Relaxed structures from a DFT study of interstitial Zn at the P core of the Lomer edge dislocation in GaP (F-43m)

They can include metastable forms and reference structures, such as a clean host or a free molecule. Learned potentials proposed many of the starting structures, and made any amorphous part.

The defect in the dipole's cell (Ga280P280Zn, charge -2), relaxed in r2SCAN:
561
Lattice="19.1433 -19.3605 -1.9294 19.1434 19.3605 1.9258 0 0 15.4207" pbc="T T T"
Ga 19.213 -17.285 -0.022
P 21.219 -15.911 -0.011
P 17.454 -15.796 -0.047
Ga 19.666 -11.762 -0.015
Ga 23.495 -11.81 -0.008
Ga 15.907 -11.679 -0.017
Ga 12.141 -11.524 -0.013
P 25.484 -10.471 -0.004
P 21.597 -10.387 -0.008
P 10.202 -10.269 -0.011
P 14.071 -10.273 -0.013
P 17.817 -10.343 -0.012
Ga 8.292 -6.425 -0.008
Ga 12.114 -6.425 -0.009
Ga 15.865 -6.319 -0.009
Ga 19.587 -6.225 -0.005
Ga 23.455 -6.207 0.003
Ga 27.415 -6.105 0.017
Ga 31.282 -6.095 0.014
P 10.203 -5.169 -0.008
P 6.458 -5.033 -0.008
P 13.948 -5.033 -0.008
P 17.647 -4.847 -0.006
P 21.459 -4.832 0.001
P 25.35 -4.776 0.015
P 33.345 -4.761 0
Ga 8.996 -1.196 -0.007
Ga 11.416 -1.196 -0.007
Ga 5.335 -0.793 -0.007
Ga 15.079 -0.793 -0.005
Ga 1.487 -0.71 -0.01
Ga 18.931 -0.715 -0.004
Ga 22.816 -0.672 0.004
Ga 35.894 -0.658 -0.013
Ga 26.746 -0.596 0.035
Ga 31.997 -0.581 0
P 29.351 -4.631 0.086
Ga 34.651 2.224 1.831
P 18.872 -18.622 1.912
Ga 17.617 -14.477 1.908
Ga 21.416 -14.546 1.918
P 23.417 -13.201 1.923
P 19.569 -13.121 1.916
P 15.84 -12.998 1.913
Ga 10.202 -8.98 1.917
Ga 14.06 -8.981 1.915
Ga 17.816 -9.006 1.917
Ga 21.595 -8.999 1.92
Ga 25.477 -9.037 1.918
Ga 29.34 -9.019 1.932
P 8.269 -7.716 1.919
P 12.134 -7.716 1.917
P 15.936 -7.636 1.917
P 19.677 -7.599 1.92
P 23.517 -7.623 1.923
P 27.386 -7.591 1.922
Ga 10.205 -3.889 1.92
Ga 6.581 -3.725 1.919
Ga 13.83 -3.724 1.92
Ga 17.446 -3.488 1.922
Ga 21.256 -3.454 1.929
Ga 25.189 -3.361 1.941
Ga 33.515 -3.327 1.916
P 8.452 -2.435 1.92
P 11.959 -2.436 1.92
P 4.933 -2.13 1.922
P 15.48 -2.131 1.922
P 19.256 -2.065 1.924
P 23.099 -2.033 1.933
P 35.619 -2.018 1.919
P 27.079 -1.93 1.943
P 31.674 -1.855 1.938
Ga 7.876 1.833 1.923
Ga 12.546 1.834 1.923
Ga 3.916 2.019 1.918
Ga 16.512 2.016 1.922
Ga 20.368 2.063 1.922
Ga 24.145 2.12 1.93
Ga 27.705 2.538 1.927
Ga 31.013 2.553 1.93
P 10.21 2.987 1.926
P 6.011 3.333 1.924
P 14.412 3.332 1.925
P 18.356 3.444 1.923
P 22.171 3.499 1.92
P 25.759 3.748 1.917
P 32.957 3.767 1.9
P 29.354 4.097 1.915
Ga 8.272 7.42 1.928
Ga 12.14 7.424 1.928
Ga 16.053 7.561 1.925
Ga 19.891 7.588 1.92
Ga 23.647 7.674 1.919
Ga 27.409 7.833 1.917
P 10.205 8.885 1.933
P 14.06 8.909 1.929
P 17.958 8.973 1.92
P 21.737 9.013 1.918
P 25.479 9.085 1.917
Ga 23.685 13.041 1.917
Ga 19.962 13.136 1.918
Ga 16.094 13.164 1.921
P 18.094 14.534 1.919
P 21.904 14.514 1.918
Zn 29.249 -3.22 2.089
Ga 32.342 -0.389 3.705
Ga 19.211 -17.286 3.847
P 21.216 -15.909 3.848
P 17.431 -15.82 3.846
Ga 19.666 -11.762 3.847
Ga 15.906 -11.679 3.843
Ga 12.142 -11.525 3.842
P 21.595 -10.386 3.85
P 10.203 -10.27 3.845
P 14.07 -10.272 3.844
P 17.816 -10.343 3.846
Ga 8.291 -6.426 3.846
Ga 12.11 -6.426 3.845
Ga 15.857 -6.322 3.846
Ga 19.571 -6.231 3.847
Ga 23.43 -6.215 3.849
P 10.201 -5.169 3.847
P 6.459 -5.033 3.847
P 13.942 -5.033 3.847
P 17.634 -4.847 3.849
P 33.342 -4.766 3.833
Ga 9 -1.197 3.848
Ga 11.416 -1.197 3.848
Ga 5.354 -0.792 3.848
Ga 15.069 -0.791 3.849
Ga 1.53 -0.705 3.842
Ga 18.912 -0.71 3.848
Ga 35.987 -0.647 3.829
P 3.564 0.676 3.848
P 16.868 0.671 3.85
P 34.314 0.966 3.769
P 28.239 1.242 3.841
P 30.52 1.238 3.84
Ga 21.96 4.853 3.85
Ga 25.66 5.066 3.846
Ga 33.049 5.079 3.832
Ga 29.351 5.342 3.841
P 20.003 6.223 3.849
P 23.722 6.35 3.847
P 27.417 6.553 3.844
P 31.283 6.555 3.84
Ga 17.949 10.365 3.847
Ga 21.731 10.354 3.845
Ga 25.487 10.378 3.845
P 16.024 11.749 3.845
P 23.611 11.724 3.845
P 19.869 11.763 3.844
Ga 18.306 15.912 3.847
Ga 22.11 15.873 3.846
P 20.307 17.301 3.845
Ga 23.495 -11.806 3.852
P 25.483 -10.465 3.855
Ga 27.353 -6.167 3.863
Ga 31.243 -6.11 3.886
P 21.433 -4.835 3.853
P 25.305 -4.784 3.861
P 29.253 -4.761 3.94
Ga 22.788 -0.661 3.852
Ga 26.723 -0.628 3.875
P 7.445 0.518 3.851
P 12.975 0.516 3.851
P 20.731 0.72 3.85
P 24.61 0.8 3.856
Ga 10.209 4.458 3.854
Ga 6.164 4.719 3.852
Ga 14.253 4.719 3.853
Ga 18.148 4.811 3.851
P 8.252 5.973 3.856
P 12.163 5.975 3.855
P 16.141 6.162 3.852
Ga 14.053 10.352 3.856
P 12.131 11.807 3.869
Ga 29.871 -1.708 4.522
P 32.066 -1.644 5.641
Ga 33.632 -3.355 5.73
Ga 31.009 2.546 5.745
P 18.826 -18.634 5.771
Ga 17.612 -14.481 5.778
Ga 21.411 -14.547 5.778
P 23.413 -13.202 5.78
P 19.564 -13.123 5.777
P 15.835 -13.001 5.77
Ga 10.201 -8.979 5.772
Ga 14.059 -8.98 5.772
Ga 17.814 -9.005 5.774
Ga 21.591 -8.998 5.779
Ga 25.466 -9.045 5.793
Ga 29.332 -9.034 5.793
P 8.268 -7.716 5.774
P 12.132 -7.715 5.774
P 15.935 -7.635 5.774
P 19.674 -7.598 5.778
P 23.513 -7.621 5.783
P 27.376 -7.602 5.801
Ga 10.202 -3.89 5.775
Ga 6.585 -3.726 5.776
Ga 13.819 -3.726 5.776
Ga 17.416 -3.49 5.776
Ga 21.182 -3.461 5.778
Ga 25.006 -3.39 5.786
P 8.453 -2.434 5.776
P 11.952 -2.435 5.777
P 4.943 -2.128 5.776
P 15.461 -2.128 5.777
P 19.211 -2.061 5.778
P 22.991 -2.03 5.783
P 26.838 -1.983 5.815
P 35.685 -2.016 5.756
Ga 7.875 1.835 5.78
Ga 12.544 1.835 5.78
Ga 3.914 2.02 5.779
Ga 16.511 2.017 5.779
Ga 20.367 2.063 5.779
Ga 24.145 2.12 5.775
Ga 34.614 2.188 5.773
Ga 27.712 2.536 5.754
P 10.209 2.989 5.782
P 6.009 3.335 5.781
P 14.411 3.333 5.781
P 18.354 3.445 5.78
P 22.171 3.499 5.78
P 25.763 3.744 5.774
P 32.951 3.762 5.762
P 29.356 4.097 5.768
Ga 8.268 7.422 5.785
Ga 12.138 7.425 5.784
Ga 16.053 7.56 5.78
Ga 19.891 7.589 5.777
Ga 23.647 7.675 5.774
Ga 27.409 7.834 5.771
P 10.2 8.884 5.787
P 14.06 8.907 5.782
P 17.957 8.973 5.776
P 21.736 9.014 5.774
P 25.479 9.086 5.773
Ga 23.686 13.039 5.772
Ga 19.965 13.133 5.771
Ga 16.089 13.162 5.769
P 18.101 14.532 5.772
P 21.908 14.514 5.773
Ga 29.021 -3.374 5.988
Ga 19.187 -17.294 7.702
P 21.2 -15.916 7.703
P 17.399 -15.84 7.703
Ga 19.664 -11.761 7.704
Ga 23.49 -11.811 7.712
Ga 15.902 -11.678 7.698
Ga 12.139 -11.523 7.697
P 25.478 -10.474 7.722
P 21.593 -10.385 7.708
P 10.201 -10.267 7.7
P 14.068 -10.271 7.7
P 17.813 -10.343 7.702
Ga 8.29 -6.426 7.703
Ga 12.109 -6.425 7.702
Ga 15.856 -6.32 7.703
Ga 19.57 -6.23 7.707
Ga 23.419 -6.226 7.719
Ga 31.297 -6.146 7.71
P 10.199 -5.168 7.703
P 6.457 -5.033 7.703
P 13.941 -5.033 7.704
P 17.634 -4.846 7.704
P 21.434 -4.835 7.707
P 25.299 -4.796 7.714
P 33.334 -4.755 7.669
Ga 8.995 -1.196 7.705
Ga 11.413 -1.196 7.705
Ga 5.339 -0.792 7.706
Ga 15.07 -0.791 7.707
Ga 1.498 -0.708 7.703
Ga 18.914 -0.712 7.709
Ga 22.783 -0.671 7.712
Ga 35.914 -0.659 7.691
Ga 26.685 -0.604 7.7
Ga 32.055 -0.517 7.669
P 7.436 0.516 7.707
P 12.974 0.516 7.707
P 3.543 0.672 7.705
P 16.869 0.67 7.708
P 20.732 0.719 7.71
P 24.6 0.796 7.715
P 34.141 0.854 7.701
P 28.227 1.233 7.679
P 30.481 1.268 7.681
Ga 10.207 4.458 7.711
Ga 6.161 4.718 7.71
Ga 14.253 4.718 7.709
Ga 18.148 4.81 7.708
Ga 21.96 4.852 7.708
Ga 25.659 5.068 7.698
Ga 33.041 5.078 7.691
Ga 29.349 5.341 7.693
P 8.249 5.972 7.713
P 12.162 5.974 7.712
P 16.142 6.161 7.708
P 20.003 6.223 7.706
P 23.722 6.351 7.702
P 27.416 6.553 7.699
P 31.279 6.557 7.696
Ga 14.063 10.336 7.715
Ga 17.948 10.366 7.703
Ga 21.73 10.355 7.702
Ga 25.486 10.379 7.7
P 16.021 11.75 7.699
P 23.61 11.725 7.701
P 12.134 11.776 7.72
P 19.868 11.764 7.701
Ga 18.353 15.913 7.694
Ga 22.127 15.871 7.701
P 20.335 17.306 7.696
Ga 27.306 -6.207 7.76
P 29.254 -4.812 7.831
P 18.795 -18.644 9.624
Ga 21.404 -14.551 9.632
Ga 17.604 -14.487 9.624
P 23.408 -13.207 9.638
P 19.558 -13.126 9.628
P 15.831 -13.001 9.624
Ga 10.2 -8.978 9.628
Ga 14.058 -8.978 9.627
Ga 17.813 -9.003 9.63
Ga 21.591 -8.999 9.637
Ga 29.339 -9.037 9.647
P 8.267 -7.715 9.63
P 12.131 -7.714 9.629
P 15.934 -7.634 9.63
P 19.675 -7.598 9.635
P 23.514 -7.626 9.646
Ga 10.202 -3.888 9.631
Ga 6.574 -3.723 9.631
Ga 13.83 -3.723 9.631
Ga 17.452 -3.488 9.632
Ga 21.269 -3.458 9.634
Ga 25.204 -3.393 9.636
Ga 33.467 -3.372 9.606
Ga 29.319 -3.266 9.648
P 8.447 -2.434 9.632
P 11.957 -2.435 9.633
P 4.92 -2.132 9.631
P 15.483 -2.131 9.633
P 19.266 -2.067 9.634
P 23.123 -2.037 9.637
P 35.562 -2.028 9.614
P 27.122 -1.94 9.636
P 31.553 -1.923 9.565
Ga 7.866 1.833 9.636
Ga 12.545 1.833 9.636
Ga 3.9 2.016 9.635
Ga 16.513 2.015 9.636
Ga 20.369 2.061 9.638
Ga 24.149 2.116 9.641
Ga 34.574 2.148 9.63
Ga 27.702 2.53 9.603
Ga 31 2.547 9.61
P 10.206 2.987 9.638
P 6 3.332 9.636
P 14.412 3.332 9.637
P 18.357 3.443 9.636
P 22.173 3.496 9.638
P 25.76 3.745 9.625
P 32.943 3.759 9.619
P 29.345 4.092 9.618
Ga 8.265 7.415 9.645
Ga 12.14 7.42 9.642
Ga 16.056 7.556 9.638
Ga 19.891 7.59 9.632
Ga 23.647 7.675 9.629
Ga 27.408 7.834 9.626
P 10.2 8.876 9.647
P 14.063 8.901 9.642
P 17.957 8.973 9.631
P 21.736 9.014 9.63
P 25.479 9.086 9.628
Ga 23.684 13.04 9.63
Ga 19.962 13.134 9.629
Ga 16.089 13.163 9.622
P 18.095 14.534 9.621
P 21.904 14.514 9.628
Ga 25.46 -9.058 9.664
P 27.372 -7.618 9.683
Ga 19.181 -17.297 11.55
P 17.39 -15.847 11.538
Ga 15.902 -11.675 11.549
P 33.341 -4.765 11.549
Ga 35.868 -0.67 11.548
Ga 31.913 -0.605 11.527
P 34.056 0.796 11.536
P 30.473 1.277 11.549
Ga 33.036 5.08 11.545
Ga 29.346 5.336 11.548
P 31.273 6.557 11.549
Ga 18.271 15.909 11.549
P 21.195 -15.92 11.555
Ga 19.668 -11.756 11.55
Ga 23.49 -11.815 11.569
Ga 12.136 -11.523 11.551
P 25.479 -10.479 11.584
P 21.598 -10.384 11.562
P 10.199 -10.267 11.555
P 14.066 -10.271 11.553
P 17.814 -10.342 11.555
Ga 8.29 -6.424 11.558
Ga 12.113 -6.424 11.557
Ga 15.865 -6.318 11.558
Ga 19.586 -6.225 11.561
Ga 23.447 -6.213 11.568
Ga 27.373 -6.138 11.584
Ga 31.313 -6.126 11.574
P 10.201 -5.168 11.558
P 6.456 -5.032 11.558
P 13.947 -5.032 11.558
P 17.647 -4.846 11.56
P 21.459 -4.832 11.564
P 25.346 -4.778 11.574
P 29.343 -4.662 11.598
Ga 8.993 -1.195 11.559
Ga 11.414 -1.195 11.56
Ga 5.326 -0.793 11.559
Ga 15.081 -0.793 11.561
Ga 1.472 -0.714 11.556
Ga 18.936 -0.717 11.563
Ga 22.824 -0.678 11.567
Ga 26.778 -0.604 11.576
P 7.428 0.513 11.561
P 12.98 0.513 11.562
P 3.526 0.667 11.559
P 16.883 0.665 11.562
P 20.757 0.712 11.563
P 24.645 0.781 11.566
P 28.23 1.272 11.55
Ga 10.207 4.454 11.567
Ga 6.157 4.715 11.565
Ga 14.255 4.716 11.565
Ga 18.15 4.809 11.564
Ga 21.961 4.853 11.562
Ga 25.661 5.066 11.554
P 8.248 5.968 11.57
P 12.163 5.971 11.568
P 16.144 6.159 11.565
P 20.004 6.223 11.561
P 23.723 6.349 11.556
P 27.416 6.552 11.553
Ga 14.065 10.336 11.57
Ga 17.948 10.367 11.557
Ga 21.73 10.355 11.557
Ga 25.486 10.379 11.556
P 23.609 11.725 11.557
P 12.138 11.789 11.577
P 16.021 11.754 11.554
P 19.867 11.764 11.557
Ga 22.093 15.874 11.555
P 20.28 17.297 11.552
Ga 17.622 -14.468 13.448
P 18.815 -18.637 13.479
Ga 21.409 -14.552 13.48
P 23.411 -13.211 13.49
P 19.571 -13.116 13.47
P 15.836 -12.998 13.473
Ga 10.202 -8.978 13.483
Ga 14.061 -8.979 13.481
Ga 17.82 -9.002 13.483
Ga 21.601 -8.995 13.489
Ga 25.486 -9.025 13.5
Ga 29.349 -9.023 13.499
P 8.269 -7.716 13.485
P 12.134 -7.715 13.484
P 15.939 -7.635 13.484
P 19.683 -7.596 13.487
P 23.527 -7.615 13.496
P 27.41 -7.566 13.513
Ga 10.203 -3.888 13.486
Ga 6.574 -3.723 13.486
Ga 13.833 -3.723 13.486
Ga 17.458 -3.487 13.488
Ga 21.28 -3.456 13.494
Ga 25.224 -3.381 13.509
Ga 33.469 -3.373 13.487
P 8.448 -2.435 13.486
P 11.959 -2.435 13.487
P 4.92 -2.132 13.487
P 15.488 -2.132 13.488
P 19.274 -2.068 13.49
P 23.134 -2.037 13.497
P 35.561 -2.027 13.482
P 27.143 -1.936 13.514
P 31.556 -1.924 13.481
Ga 7.866 1.831 13.489
Ga 12.548 1.831 13.49
Ga 3.896 2.014 13.486
Ga 16.518 2.013 13.489
Ga 20.377 2.057 13.49
Ga 24.158 2.113 13.493
Ga 34.557 2.134 13.456
Ga 27.705 2.542 13.49
Ga 31.004 2.548 13.489
P 10.208 2.984 13.492
P 5.998 3.329 13.49
P 14.416 3.33 13.491
P 18.362 3.441 13.49
P 22.179 3.494 13.487
P 25.761 3.75 13.484
P 32.944 3.762 13.47
P 29.351 4.097 13.479
Ga 8.27 7.416 13.499
Ga 12.142 7.42 13.496
Ga 16.056 7.558 13.492
Ga 19.89 7.591 13.486
Ga 23.647 7.675 13.483
Ga 27.408 7.833 13.482
P 10.205 8.88 13.504
P 14.063 8.904 13.497
P 17.957 8.975 13.486
P 21.737 9.014 13.484
P 25.479 9.085 13.483
Ga 23.682 13.042 13.484
Ga 19.959 13.137 13.484
Ga 16.096 13.158 13.483
P 18.088 14.535 13.481
P 21.9 14.515 13.484
Ga 29.35 -3.27 13.555
P 7.434 0.514 15.417
P 12.98 0.513 15.417
P 3.538 0.67 15.414
P 16.88 0.667 15.416
P 20.751 0.714 15.418
P 24.629 0.796 15.419
P 34.107 0.836 15.383
P 28.239 1.261 15.415
P 30.488 1.27 15.415
Ga 10.209 4.454 15.419
Ga 6.163 4.715 15.417
Ga 14.255 4.717 15.418
Ga 18.149 4.81 15.416
Ga 21.96 4.852 15.413
Ga 25.657 5.069 15.413
Ga 33.04 5.084 15.397
Ga 29.348 5.341 15.409
P 8.253 5.968 15.423
P 12.164 5.971 15.422
P 16.143 6.16 15.419
P 20.004 6.223 15.413
P 23.721 6.351 15.411
P 27.415 6.553 15.409
P 31.277 6.559 15.403
Ga 14.063 10.345 15.423
Ga 17.949 10.366 15.413
Ga 21.73 10.355 15.411
Ga 25.487 10.378 15.411
P 23.61 11.725 15.411
P 12.14 11.803 15.436
P 16.024 11.753 15.414
P 19.867 11.765 15.411
Ga 18.27 15.911 15.412
Ga 22.092 15.874 15.412
P 20.279 17.297 15.411
